Calculated properties

transition-state theory on rev-vdW-DF2//r²SCAN+rVV10 (no better than guessing on published processes) gives the initial uptake of bis(cyclopentadienyl)dimethylhafnium with no inhibitor on pair of bare Cu(111) and, as its reference, amorphous TiO2 with 4.1 OH/nm² (precursor at 10 Pa) (remark: this method missed its lab check on sticking probabilities; first steps on ideal surfaces, not a film's selectivity; one patch of a glass that a learned potential made; the limits are for a further step that takes 1 s or no time; this approach missed its lab check on selectivity; uptake on Cu(111) may be too high) a lower limit of log10 of the uptake rate on Cu(111) over that on TiO2 (150 °C) of -10.5, a lower limit of log10 of the uptake rate on Cu(111) over that on TiO2 (250 °C) of -8.8, a lower limit of log10 of the uptake rate on Cu(111) over that on TiO2 (350 °C) of -7.2, a upper limit of log10 of the uptake rate on Cu(111) over that on TiO2 (150 °C) of -6.8 and a upper limit of log10 of the uptake rate on Cu(111) over that on TiO2 (250 °C) of -6.0.